Calculated properties

## amorphous In-Ga-Zn-O (In:Ga:Zn = 1:4:1), O atom (bonded to 3 Ga; 2.83 Å from the defect) at an O vacancy (charge +2; the missing O was bonded to 1 In, 1 Ga and 1 Zn; nearest metals Ga at 2.0 Å, Zn at 2.3 Å, In at 2.8 Å, Ga at 3.1 Å and Zn at 3.1 Å)
LAK on r²SCAN geometries results
remark: such values missed their lab check; a learned potential made the glass; includes a lasting rearrangement of the glass
electric quadrupole coupling constant C_Q of the O-17 nucleus: 5.14 MHz